When Y migration by the vacancy mechanism in Pd2Si (space group P-62m) (on Pd's site, paired with a vacancy of Pd) is calculated with optB86b-vdW on r2SCAN geometries (remark: not checked against measurements; activation energies built on it missed their lab check), the migration energy in the (001) plane is 1.24 eV, the upper limit on the migration energy for diffusion in all three dimensions is 2.31 eV and the highest transition-state energy among the impurity hops, referenced to the ground-state impurity–vacancy complex is 0.86 eV.
We ran optB86b-vdW on r2SCAN geometries on vacancy-mediated Sb diffusion in niobium nitride (space group P-6m2) (substituting for Nb, as a complex with a vacant Nb site) (remark: not checked against measurements; activation energies built on it missed their lab check) and found that its migration energy in the (001) plane is 2.99 eV, its upper limit on the migration energy for diffusion in all three dimensions is 3.41 eV and its highest transition-state energy among the impurity hops, referenced to the ground-state impurity–vacancy complex is 1.46 eV.
When Pd_i migration in alpha-alumina (path: the lowest for long-range travel, charge +2) is calculated with DFT-PBEsol (remark: a change of spin could lower the barrier; not checked against measurements), the activation barrier for hopping is 2.76 eV and the pressure derivative of the migration barrier, dE_m/dP is 4.0 Å³.
We ran RPBE on r2SCAN geometries on vacancy-mediated La diffusion in pentatitanium trisilicide (space group P6_3/mcm) (substituting for Ti, as a complex with a vacant Ti site) (remark: not checked against measurements; an upper bound; activation energies built on it missed their lab check) and found that its diffusion barrier along [001] is 2.72 eV, its upper limit on the migration energy for diffusion in all three dimensions is 4.25 eV and its highest transition-state energy among the impurity hops, referenced to the ground-state impurity–vacancy complex is 0.65 eV.
We ran RPBE on r2SCAN geometries on Li_i migration in molybdenum mononitride (space group Pnma) (a > c > b) (remark: not checked against measurements; the perfect host can distort, which makes this less sure) and found that its diffusion barrier along [010] is 2.60 eV, its upper limit on the migration energy for diffusion in all three dimensions is 3.26 eV and its highest saddle-point energy along the Li diffusion path relative to bulk Li is 5.21 eV.
When Ge_i migration in titanium silicon carbide (space group P6_3/mmc) is calculated with PBEsol on r2SCAN geometries (remark: not checked against measurements), the migration energy in the (001) plane is 0.56 eV, the upper limit on the migration energy for diffusion in all three dimensions is 9.59 eV and the highest saddle-point energy along the Ge diffusion path relative to bulk Ge is 1.46 eV.
We ran PBEsol on r2SCAN geometries on Ni_i migration in trimolybdenum silicide (space group Pm-3n) (remark: not checked against measurements) and found that its migration barrier in all three dimensions is 0.53 eV and its highest saddle-point energy along the Ni diffusion path relative to bulk Ni is 5.18 eV.
We ran RPBE on r2SCAN geometries on Sn_i migration in tungsten carbide (space group P-6m2) (remark: not checked against measurements) and found that its migration energy in the (001) plane is 2.65 eV and its highest saddle-point energy along the Sn diffusion path relative to bulk Sn is 16.14 eV.